First-principles data

At the r2SCAN-D4//ωB97X-D3(BJ) level, dissociative electron attachment to gas-phase ReOCl2 yielding Cl⁻ and ReOCl (remark: not checked against measurements) shows a thermochemical threshold energy at 0 K of 0.85 eV.
According to B2GP-PLYP-D3(BJ)//ωB97X-D3(BJ), the gas-phase ion-pair formation e⁻ + Hf(NEtMe)3 → Hf(NEtMe)2⁺ (rearranged) + NEtMe⁻ + e⁻ (remark: not checked against measurements) has a thermochemical threshold energy at 0 K of 8.56 eV.
According to r2SCAN-D4//ωB97X-D3(BJ), the gas-phase dissociative electron attachment e⁻ + SnF4(NH3) → SnF4⁻ + NH3 (remark: not checked against measurements) has a thermochemical threshold energy at 0 K of -1.32 eV.
At the ωB97M-V//ωB97X-D3(BJ) level, the gas-phase dissociative electron attachment e⁻ + MoCp(NH2) → MoCp⁻ + NH2 (remark: not checked against measurements) shows a thermochemical threshold energy at 0 K of 3.30 eV.
At the ωB97M-V//ωB97X-D3(BJ) level, the gas-phase electron-impact dissociative ionization e + HCN → CN⁺ + H + 2e (parent molecule: hydrogen cyanide) shows a thermochemical threshold energy at 0 K of 19.48 eV.
At the PBE0-D3(BJ)//ωB97X-D3(BJ) level, the gas-phase dissociative ionization e⁻ + InMe2(SiCl3) → InMe(SiCl3)⁺ + CH3 + 2 e⁻ (remark: not checked against measurements) shows a thermochemical threshold energy at 0 K of 8.89 eV.
At the B2GP-PLYP-D3(BJ)//ωB97X-D3(BJ) level, fragmentation of a free AuF molecule into the Au⁻ anion and atomic fluorine upon electron capture (remark: not checked against measurements) shows a thermochemical threshold energy at 0 K of 0.77 eV.
According to r2SCAN-D4//ωB97X-D3(BJ), the gas-phase dissociative ionization e⁻ + Al(iBu)Cl2 → AlCl2 + iBu⁺ (rearranged) + 2 e⁻ (remark: not checked against measurements) has a thermochemical threshold energy at 0 K of 9.59 eV.
According to ωB97M-V//ωB97X-D3(BJ), the gas-phase dissociative electron attachment e⁻ + InMe2(SiMe3) → InMe2 + SiMe3⁻ (remark: not checked against measurements) has a thermochemical threshold energy at 0 K of 1.79 eV.
At the ωB97M-V//ωB97X-D3(BJ) level, dissociative electron attachment to gas-phase IrBr(CO)2 yielding Br⁻ and Ir(CO)2 (remark: not checked against measurements) shows a thermochemical threshold energy at 0 K of -0.06 eV.
According to r2SCAN-D4//ωB97X-D3(BJ), the gas-phase electron-impact dissociative ionization e + RuFCl → RuCl⁺ + F + 2e (remark: not checked against measurements) has a thermochemical threshold energy at 0 K of 13.18 eV.
According to CCSD(T)//ωB97X-D3(BJ), the gas-phase ion-pair formation e⁻ + GeMe2Cl2 → GeMeCl2⁻ + CH3⁺ + e⁻ (remark: not checked against measurements) has a thermochemical threshold energy at 0 K of 10.34 eV.
According to B2GP-PLYP-D3(BJ)//ωB97X-D3(BJ), the gas-phase dissociative ionization e⁻ + SnMe(NMe2) → SnMe⁺ + NMe2 + 2 e⁻ (remark: not checked against measurements) has a thermochemical threshold energy at 0 K of 9.51 eV.
At the B2GP-PLYP-D3(BJ)//ωB97X-D3(BJ) level, the gas-phase dissociative electron attachment e⁻ + Ru(Me-amd)2(CO)2 → Ru(Me-amd)(CO)2 + Me-amd⁻ (Me-amd: N,N'-dimethylacetamidinato) (remark: not checked against measurements) shows a thermochemical threshold energy at 0 K of 1.54 eV.
According to CCSD(T)//ωB97X-D3(BJ), dissociative electron attachment to gas-phase SiBr3I yielding Br⁻ and SiBr2I (remark: not checked against measurements) has a thermochemical threshold energy at 0 K of 0.42 eV.
According to CCSD(T)//ωB97X-D3(BJ), the gas-phase dissociative ionization e⁻ + CF3SO3H → CF3SO3⁺ (rearranged) + H + 2 e⁻ (parent molecule: trifluoromethanesulfonic acid) (remark: not checked against measurements) has a thermochemical threshold energy at 0 K of 13.17 eV.